C2CoV2 in I4/mmm was studied in r2SCAN, where its cell volume per atom equals 10 A^3/atom.
The (31-1) face of Ge4La3Rh2 in C2/m was studied in r2SCAN, where its workfunction equals 3.4 eV.
Ti2GaSi in P21/c was studied in r2SCAN, where its computed bandgap equals 0.0 eV.
Within r2SCAN, CrAu7Bi in C2/m is found to have a ΔHf of 0.0 eV atom⁻¹.